Computed values

We ran r2SCAN on HSE06 geometries on a S–C defect pair (S_C–Cᵢ) in 4H-CSi (4H polytype, charge +1, spin 1/2, on the hexagonal site of C, about C1 symmetry, nucleus: Si with 4 C at 1.73 to 1.89 Å, 1.73 Å from the atom with the most spin) (remark: the isotropic part lacks core polarization) and found that its isotropic part of the ²⁹Si hyperfine tensor is 26.5 MHz and its ²⁹Si dipolar hyperfine coupling T (A∥ = a_iso + 2T) is 1.35 MHz.

When the reaction Mo(C6H6)2* + O* → Mo(C6H6)* + cyclo[CH(O)CHCHCHCHCH]* on Mo(110) precovered with 4.6 O per nm² (1.75 nm² of surface per periodic cell) is calculated with harmonic transition-state theory on optB88-vdW//rev-vdW-DF2 (remark: the same calculation in rev-vdW-DF2 missed its lab check on clean surfaces' barriers; the path may rise further; only an estimate, as no saddle converged; may be too fast, as any rise to the separated fragments isn't counted), the base-10 logarithm of the per-site forward rate constant in s⁻¹ at 200 °C and unit coverages is -1.6, the base-10 logarithm of the per-site forward rate constant in s⁻¹ at 300 °C and unit coverages is 0.7 and the base-10 logarithm of the per-site forward rate constant in s⁻¹ at 400 °C and unit coverages is 2.4.

We ran HSE06 hybrid DFT on an Al–Ta defect pair (Al_Hf–Ta_Hf) in ordered Hf₀.₅Zr₀.₅O₂ (Pc) (polar orthorhombic phase, Hf and Zr in alternate (001) planes, charge -1, spin 1/2, about C1 symmetry, nucleus: Ta with 7 O at 1.97 to 2.34 Å, part of the defect and with the most spin) (remark: transition-metal guests' couplings missed their lab check; much of the isotropic part may be the PAW potential's error; the PAW potential made test molecules' isotropic parts too large; the orbital term is left out, and may be large; the isotropic part lacks core polarization; in a test radical the isotropic part was over 25% off the all-electron value) and found that its isotropic part a_iso of the ¹⁸¹Ta hyperfine tensor is -471 MHz.

When As on Hf's site at the I2 stacking fault on (0001) in Hf (P63/mmc) is calculated with PBEsol on r2SCAN geometries (remark: not checked against measurements), the E_seg at the site nearest the fault plane, negative for binding is -0.467 eV.

We ran HSE06 ΔSCF on r2SCAN+rVV10 geometries on a Co atom (in C11H10Co2O5; bonded to 4 C and Co, and to O of the surface) of the adsorbed product of the step CCTBA → CO* + C11H10Co2O5* (CCTBA dissociates at its Co-C bond) on bare (0001) surface of α-Al₂O₃ (surface concentration Γ = 0.73 nm⁻²) (remark: its lab check passed, but had no case like this; its calibration, in a metal, may not carry over; the product may have lower forms; less sure for a transition metal in a compound) and found that its Co 2p3/2 binding energy (referenced to the vacuum level of the adsorbate-free surface, calibrated to one measured line) is 785.56 eV.

We ran a mean-field microkinetic model on rev-vdW-DF2 (worse than guessing on published processes) on thermal ALD of HfSi on Si-terminated HfSi(210) (axes b < c < a) from HfCp2Cl2, then SiH3N(CH3)2 (doses: 10 Pa for 2 s then 100 Pa for 10 s, with 5 s purges) (remark: this model missed its lab check; the model has no sink for the precursor's carbon, so any that stays limits growth; no growth of HfSi, with solid C favoured; that may be false, as this functional puts deposition too far uphill) and found that its net growth per cycle (GPC) of Hf at 300 °C is 0.00 atoms/nm², its net growth per cycle (GPC) of Si at 300 °C is 0.00 atoms/nm², its net growth per cycle (GPC) of Hf at 400 °C is 0.00 atoms/nm² and its net growth per cycle (GPC) of Si at 400 °C is 0.00 atoms/nm².

When substitutional Ag on the B site (Ag_B) in B₂Nb (P6/mmm) is calculated with RPBE on r2SCAN geometries (remark: not checked against measurements), the dissolution energy of Ag with elemental bulk Ag and B as reference states is 4.83 eV.

When Mn4 cluster on defective freestanding 1L-MoS₂, with 1 of every 16 top-face S atoms missing (most stable 3D or vertical isomer) is calculated with r2SCAN+rVV10, the r_min(Mn-Mn) within the cluster is 2.39 Å, the nearest-neighbor distance to a surface S atom is 2.27 Å, the sum of the Bader charges of the cluster atoms is 1.57 e, the sum of the Hirshfeld spin moments of the cluster atoms is 2.3 μB and the adhesion energy relative to the free cluster frozen in its supported geometry (positive = bound) is 6.03 eV.